Simulation summary

Within rev-vdW-DF2, the band of the Si-O stretch of OH bonded to Si (mixed with the motion of the slab's own bonds; the higher in wavenumber of 2 such; 2 modes per cell) at the reacting site after the step O-SiMe3* + ZrCl4 → O-ZrCl3* + SiMe3Cl (earlier: SiMe3(NMe2) binds at O-H and loses NMe2 as HNMe2) on α-cristobalite SiO2(101) with 4.9 single silanols per nm² (1.6 nm² cell) (remark: not checked against measurements; the product may have lower forms) is found to have a surface-normal component of the infrared intensity per cell of 1.3 km/mol. Within r2SCAN+rVV10, the band of the symmetric C-H stretch of CH3 bonded to Si (one mode per cell) at the reacting site after the step SiH3CH3(g) → SiH3* + CH3* (at the two atoms of one dimer (bare Si and bare Si)) on Si(001)-(2×1) surface terminated with hydrogen except at the reaction site (supercell cross-section 2.4 nm²) (remark: not checked against measurements; the product may have lower forms) is found to have a surface-normal component of the infrared intensity per cell of 1.8 km/mol. The band of the rock of BH2 bonded to two Si (mixed with the twist of BH2 bonded to two Si; one mode per cell) at the reacting site after the step B2H6(g) → BH3* + BH3(g) (at the two atoms of one dimer (bare Si and bare Si)) on Si$_{0.25}$Ge$_{0.75}$(001)-(2×1) with all other surface sites capped by H (supercell cross-section 2.5 nm²) was studied in DFT (PBEsol) (remark: not checked against measurements; the product may have lower forms; rough, from few k-points), where its infrared intensity per cell, sum of the two in-plane polarizations equals 160 km/mol. Within DFT (PBEsol), the band of the scissor of NH2 bonded to Hf (mixed with the scissor of NH2 bonded to Hf and Si; 2 modes per cell) at the reacting site after the step N-H* + N-Hf(NH2)3* → (N)2Hf(NH2)2* + NH3 (earlier: HfCl4 binds at N-H and loses Cl as HCl, then NH3 replaces the grafted group's Cl with NH2, releasing HCl (three times)) on β-phase Si$_3$N$_4$ (0001) surface with areal densities of 6.0 NH$_2$/nm² and 6.0 NH/nm² (supercell cross-section 1.5 nm²) (remark: not checked against measurements; the product may have lower forms; rough, from few k-points) is found to have an infrared intensity per cell, sum of the two in-plane polarizations of 12 km/mol. The band of the antisymmetric deformation of CH3 bonded to Sn (4 modes per cell) at the reacting site after the step O-SnMe3* + H2O → O-SnMe2(OH)* + CH4 (earlier: SnMe4 binds at O-H and loses Me as CH4) on amorphous InGaZnO$_4$ with a surface OH density of 6.9 nm⁻² (supercell cross-section 1.2 nm²) was studied in DFT (PBEsol) (remark: not checked against measurements; one small patch, and a learned potential made the glass; another conformer than in r2SCAN+rVV10; the product may have lower forms; rough, from few k-points), where its infrared intensity per cell, sum of the two in-plane polarizations equals 7.9 km/mol. The band of the C-C stretch of CH3 bonded to C (mixed with the C-C stretch of CH2 bonded to C and Si; one mode per cell) at the reacting site after the step O-H* + Si(nPr)Cl3 → O-Si(nPr)Cl2* + HCl on hydroxylated monoclinic HfO2(-111), with 2.3 terminal OH and 2.3 bridging OH per nm² (1.3 nm² cell) was studied in r2SCAN+rVV10 (remark: not checked against measurements; the product may have lower forms), where its surface-normal component of the infrared intensity per cell equals 0.1 km/mol.